Simulation summary

* CaMnSe2 (space group I4_1/amd, no. 141): r2SCAN theoretical lowest direct band-gap energy E_dir 2.103 eV